First-principles data

We ran MS1 on monoclinic In<sub>3</sub>NAsSb in Cm and found that its density of electronic states g(E) within roughly 0.4 eV on either side of the Fermi level is 0.126 states/eV per atom.